formula, case, functional, remark, "Ga 1s binding energy shift without final-state effects, relative to the Ga average in the defect-free film [eV]", initial-state chemical shift of the Ga 1s XPS binding energy from the same atom's defect-free value [eV]
reduced-density amorphous InGaZnO4 (ρ = 5.24 g cm⁻³), "Ga atom (bonded to 4 O; 2.78 Å from the defect) at an O vacancy holding two H (charge 0; as two H on metals; the missing O was bonded to 2 Ga and 2 Zn; nearest metals Ga at 1.8 Å, Zn at 2.1 Å, Ga at 2.7 Å, Zn at 2.7 Å and Zn at 3.6 Å)", r2SCAN, not checked against measurements; a learned potential made the glass; includes a lasting rearrangement of the glass; with the core hole its sign may differ, -0.18, -0.25